Simulation summary

| Formula | Space group | Theory | net magnetic moment μ [μB/atom] |
|---|---|---|---|
| AgAu | R-3m | r2SCAN meta-GGA | 0.0 |
| MnCoB4 | Pbam | r2SCAN meta-GGA | 0.0 |